Calculated properties

## substitutional P on the W site in amorphous W50Si20N30, mean across local environments, one per site
RPBE on r²SCAN geometries results
remark: not checked against measurements; a learned potential made the glass; some hops don't start from their lowest state; sites were chosen for an easy hop of the host's atom
activation barrier for a jump into an adjacent vacant W site: 0.73 eV